First-principles data

Calculations on the gas-phase ligand exchange NiCp2 + AlCl3 → NiCpCl + AlCpCl2 with ωB97M-V//ωB97X-D3(BJ) yield an Eckart transmission coefficient for the highest-energy transition state at 100 °C of 1, an Eckart transmission coefficient for the highest-energy transition state at 200 °C of 1, an Eckart transmission coefficient for the highest-energy transition state at 300 °C of 1 and an Eckart transmission coefficient for the highest-energy transition state at 400 °C of 1.
Calculations on Hf on B's site in zinc-blende BP (space group F-43m) (charge +1, Hf relaxed off the site, no free-carrier scattering) with PBEsol (partly with r2SCAN force constants) + T-matrix and Boltzmann transport (remark: the same calculation in r2SCAN missed its lab check on dopants that give free carriers; rough, as it's largely extrapolated to long waves; from a small supercell, whose images affect the defect strongly) yield a lattice part of the thermal conductivity at 300 K with 1 × 10²¹ defects per cm³ of 24.9 W m⁻¹ K⁻¹.
Calculations on the gas-phase reaction SiMe3(NEtMe) → SiHMe3 + MeN=CHMe with PBE0-D3(BJ) (remark: not checked against measurements) yield a ΔH^‡(298 K), single step of 314.1 kJ/mol and a molar entropy of activation for one step at 298 K and 1 bar of -2 J/(mol K).
Calculations on RuO4 adsorbed on a full inhibitor layer of butylphosphonic acid (bound by BuPO3H2 + OH* → PC4H10O3* + H2O; 3.4 per nm²) on non-crystalline SiO2 with 4.1 surface OH groups per square nanometer (1.45 nm² cell) with transition-state theory on HSE06-D3(BJ)//r2SCAN+rVV10 (remark: not checked against measurements; one patch of a glass that a learned potential made; the slab has a lower form; with estimated vibrations) yield an Arrhenius parameter Ea of molecular desorption at 250 °C of 0.47 eV, a log10 k_des (k_des in s⁻¹) for desorption of the intact molecule at 150 °C of 9.7, a log10 k_des (k_des in s⁻¹) for desorption of the intact molecule at 250 °C of 10.8 and a log10 k_des (k_des in s⁻¹) for desorption of the intact molecule at 350 °C of 11.5.
Calculations on one Ir atom on free-standing monolayer 1H-WSe2 with one Se vacancy in the upper face (where it lands from below) with r2SCAN+rVV10 (remark: this method missed its lab check) yield a vertical displacement from the sheet midplane, upward positive of -2.69 Å.
Calculations on Cu on Ir(111)-supported pseudomorphic bilayer Ru (one adatom) with r2SCAN+rVV10 (remark: not checked against measurements; the program warned about an electronic state; the added element's arrangement is assumed) yield an Ed (hopping, easiest direction) of 0.124 eV.
Calculations on P_Cu in the outermost atomic layer of Cu(111) with r2SCAN+rVV10 on rescaled rev-vdW-DF2 geometries (remark: the same calculation in rev-vdW-DF2 missed its lab check on pure metals) yield a P-on-Cu defect formation energy E_f (chemical potentials: gas-phase PH3 − 3/2 H2 for P, elemental solid for Cu) of -1.06 eV and an impurity segregation energy, E(this site) − E(same site type 4.1 Å deep) of -1.01 eV.
With r²SCAN, we obtain for an O atom (bonded to 2 In and 2 Zn; 2.99 Å from the defect) at an O vacancy holding two H (charge +2; as one H on metal and a hydroxyl; the missing O was bonded to 2 In and 2 Zn; nearest metals Zn at 2.0 Å, In at 2.1 Å, In at 2.6 Å, Zn at 3.0 Å and Zn at 3.0 Å) in indium zinc oxide (amorphous, 1 In per 2 Zn) (remark: such values missed their lab check; a learned potential made the glass) a nuclear quadrupole coupling constant C_Q of ¹⁷O of -3.61 MHz and a ηQ of 0.88.
Calculations on the reaction Hf(hfac)2* + Hhfac(g) → Hf(hfac)3* + H* (on O) at a top Hf atom (originally bonded to 6 O) on unmodified (-111) face of monoclinic-phase HfO2 (1.31 nm² cell) with rev-vdW-DF2//r2SCAN+rVV10 (remark: not checked against measurements; a state may be metastable; crowded by its periodic images; the last uptake includes an O atom's return to its site) yield a reaction energy of ligand uptake of 0.30 eV.
Calculations on the reaction MoH2(cyclo[CCHCHCHCH])(Cp)* → MoH2(Cp)* + cyclo[CCHCHCHCH]* on Mo(321) with r2SCAN+rVV10//rev-vdW-DF2 (remark: this method puts whole depositions too far uphill) yield a reaction energy for separately adsorbed reactants and products of -0.56 eV.
With HSE06, we obtain for Sc-substituted wurtzite AlN (16.7% cation-site substitution) (stress-free, one quasi-random Al40Sc8N48 cell, single domain) an elastic constant C11 of 354 GPa, an elastic constant C12 of 147 GPa, an elastic constant C13 of 126 GPa, an elastic constant C33 of 283 GPa and an elastic constant C44 of 112 GPa.
With r2SCAN-D4//ωB97X-D3(BJ), we obtain for gaseous SeO2Br2 (name: dibromodioxoselenium) (remark: not checked against measurements; the ion is at best metastable) an IE_ad of 10.83 eV.
With DD-RSH-CAM, we obtain for tantalum at the aluminum position (Ta_Al) in yttrium aluminum garnet (Al5O12Y3) (on the 16a site with 6 O neighbours at a mean 1.92 Å) (remark: spin-orbit coupling matters here, and is left out; less sure for a partly filled d or f shell; a charge may not be stable; the carriers may be the host's own; the host's gap may be too wide) a (-/2-) CTL above the VBM of 7.43 eV and a (-/2-) CTL below the CBM of 0.66 eV.
Calculations on the SiF⁺ + SiH3O⁻ channel in the electron-impact ion-pair dissociation of gas-phase SiF(OSiH3) with PBE0-D3(BJ)//ωB97X-D3(BJ) (remark: not checked against measurements) yield a thermodynamic threshold (T = 0 K) of 9.92 eV.
Calculations on CH3CH(CH3)CH3 bound to the (001) face of β-Mo2N terminated by both molybdenum and nitrogen with r2SCAN+rVV10//rev-vdW-DF2 (remark: the same calculation in rev-vdW-DF2 missed its lab check on binding energies) yield a harmonic Gibbs free energy of adsorption at 10 Pa and 200 °C of 0.44 eV, a harmonic Gibbs free energy of adsorption at 10 Pa and 300 °C of 0.67 eV and a harmonic Gibbs free energy of adsorption at 10 Pa and 400 °C of 0.89 eV.
With optB88-vdW//rev-vdW-DF2, we obtain for the decomposition of chemisorbed or physisorbed CH2NH2 to surface-bound CH2NH and H on Al/Ni-terminated NiAl(110) (remark: not checked against measurements) a reaction energy for separately adsorbed reactants and products of -0.01 eV.
With PBEsol on r2SCAN geometries, we obtain for Ni on Ag's site at the top of the slip by 1/6[11-2] on (111) in Ag (space group Fm-3m) (remark: not checked against measurements) an E_seg at the site nearest the fault plane, negative for binding of 0.040 eV and a segregation energy at the lowest-energy site near the fault (negative = bound) of 0.000 eV.
With r²SCAN, we obtain for an O atom (bonded to 2 In and 1 Zn; 3.04 Å from the defect) at an O vacancy holding one H (charge -1; as H on metal; the missing O was bonded to 2 Ga and 2 Zn; nearest metals Ga at 1.3 Å, Zn at 1.8 Å, Zn at 2.0 Å, Zn at 3.1 Å and Ga at 3.6 Å) in amorphous In-Ga-Zn oxide (In:Ga:Zn = 1:3:6) (remark: not checked against measurements; a learned potential made the glass; metals trap two of the electrons, and in HSE06 such forms are almost never as stable as charge +1; includes a lasting rearrangement of the glass; without the cell's charged background, about 0.2 eV higher per unit of positive charge; with the core hole its sign may differ) a ΔEB(O 1s, initial state) with respect to the pristine-film O average of 0.34 eV and an initial-state ΔBE(O 1s) vs. the same atom without the defect of 0.10 eV.
Calculations on an excess Sb atom in non-crystalline SiO2 (charge +3, mean over cells' lowest sites) with r²SCAN (remark: a learned potential made the glass) yield a Bader effective charge of Sb, positive for electron loss of 2.09 e and a total magnetic moment of 0 Bohr magnetons.
With CCSD(T)//ωB97X-D3(BJ), we obtain for the gas-phase dissociative electron attachment e⁻ + CoOI → CoO + I⁻ (remark: not checked against measurements) a thermodynamic threshold (T = 0 K) of -0.18 eV.
With DD-r2SCAN, we obtain for a vacancy of Hf in HfSiO4 (space group I41/amd) (in its lowest form at each charge) (remark: not checked against measurements) a lowest principal elastic dipole moment at charge 0 (positive sign: defect expands the lattice) of -3.7 eV, an intermediate eigenvalue of the elastic dipole tensor in charge state 0 (positive for lattice expansion) of 7.0 eV and a maximum eigenvalue of the elastic dipole tensor Pij for q = 0 (positive = expansive) of 10.0 eV.
With r2SCAN+rVV10, we obtain for C2H5SH adsorbed on the clean MgO(100) surface (coverage 0.71 per nm², intact) a d_min(S_ads-Mg_surf) of 2.89 Å, a closest H···O hydrogen-bonding contact, adsorbate S-H as donor of 1.93 Å and a largest change in sulfur-hydrogen bond length on adsorption of 0.030 Å.
Calculations on bromine at the oxygen position (Br_O) in α-Al2O3 (space group R-3c) (charge +1, no free-carrier scattering, averaged over directions) with HSE06 (partly with r2SCAN force constants) + T-matrix and Boltzmann transport (remark: the same calculation in r2SCAN missed its lab check on dopants that give free carriers; the defect's scattering is probably a little low) yield a 300 K lattice thermal conductivity at a defect density of 1E17 cm-3 of 37.3 W m⁻¹ K⁻¹, a κ_lat(300 K) at a defect concentration of 1×10¹⁸ cm⁻³ of 37.1 W m⁻¹ K⁻¹, a κ_lat(300 K) at a defect concentration of 1×10¹⁹ cm⁻³ of 35.6 W m⁻¹ K⁻¹, a kph (300 K, defect conc. 1e20 cm⁻³) of 27.4 W m⁻¹ K⁻¹ and a lattice part of the thermal conductivity at 300 K with 1 × 10²¹ defects per cm³ of 13.8 W m⁻¹ K⁻¹.
With optB88-vdW//rev-vdW-DF2, we obtain for Al3Ta(1 0 2) surface (space group I4/mmm) (axes: 3.8 × 3.8 × 8.6 Å) (remark: not checked against measurements) a surface energy γ of 2.20 J m⁻².
Calculations on an adatom of Ti on free-standing puckered monolayer GeS with HSE06 (remark: the defect holds the carrier little better than the perfect sheet does; the same atoms are lower as another defect; such values missed their lab check) yield a (0/-) CTL above the VBM of 2.55 eV, a (0/-) CTL below the CBM of -0.09 eV and an ε(0/-1) − E_vac of -3.04 eV.
With LDA, we obtain for wurtzite AlN with Lu on 33.3% of the cation sites ((0001) film at +3% biaxial strain, one quasi-random Al32Lu16N48 cell, uniform polarization reversal through the layered hexagonal structure) (remark: not checked against measurements) a polarisation switching barrier of 119.1 meV per formula unit, an E_reversed − E_initial (dopants fixed in place) of 1.5 meV per formula unit and a ½ΔP on switching, c-axis component of 87.8 μC/cm2.
Calculations on ZnCl4²⁻ (aq) (tetrahedral, singlet) with ωB97M-V/SMD//B3LYP-D4 with no outer waters yield a Zn-Cl bond order (Wiberg) of 0.21.
With r2SCAN+rVV10, we obtain for the reaction SiH2Cl* → SiHCl* + H* (decomposition of an adsorbed fragment; the group's H moves to a surface Si atom that is three or more bonds from its site, and its Si atom bonds to a surface Si atom that is two bonds from its site) at the two atoms of one dimer (Si-SiH2Cl and Si-Cl) on otherwise clean Si(001)-2×1, with one Ge atom just under the site (2.36 nm² cell) (remark: not checked against measurements; a bare dimer is flat rather than buckled in some state) an energy change of the reaction of -0.72 eV and a reaction energy to the product, at the best site found of -0.94 eV.
With harmonic transition-state theory on rev-vdW-DF2, we obtain for BCl2(a) → BCl(a) + Cl(a) on the Rh(111) facet (remark: this method missed its lab check on barriers) a decadic logarithm of the forward rate coefficient in s⁻¹ at 200 °C of 11.2, a decadic logarithm of the forward rate coefficient in s⁻¹ at 300 °C of 11.5, a decadic logarithm of the forward rate coefficient in s⁻¹ at 400 °C of 11.8 and a log10 of the reverse rate constant in s⁻¹ at 300 °C, per site at unit coverages of 3.8.
Calculations on perovskite AgNbO3 (stress-free, space group P21/c, pseudocubic axes a ≤ b ≤ c, single domain at 0 K and fixed strain) with LDA (remark: the same calculation in r2SCAN+rVV10 missed its lab check) yield a minimum principal static relative permittivity of 39.5, a middle principal value of the diagonalised static permittivity tensor of 69.1 and a largest eigenvalue of the static dielectric tensor of 95.4.
Calculations on the gas-phase dissociation MoCpBr2 → MoCpBr + Br with PBE0-D3(BJ)//ωB97X-D3(BJ) (remark: not checked against measurements) yield a BDE(0 K) of 3.40 eV.
Calculations on the reaction Mo(PhEt)2 → C16H19Mo* + H* (by C-H scission; Mo(PhEt)2 = bis(ethylbenzene)molybdenum) at a full inhibitor layer of butanethiol (bound by BuSH → C4H9* + S* + ½ H2; 2.7 per nm²), less one molecule per cell, on bare W(110) (1.48 nm² cell, gas at 10 Pa) with transition-state theory on r2SCAN+rVV10 (remark: not checked against measurements; with estimated vibrations) yield a log10 of the pre-exponential factor for the reaction from the adsorbed state in s⁻¹ at 250 °C of 11.6, a common logarithm of the forward reaction rate coefficient (per second, from the adsorbed state) at 250 °C of 11.7 and a decadic logarithm of the reverse reaction rate constant, k in s⁻¹, at 250 °C of 3.6.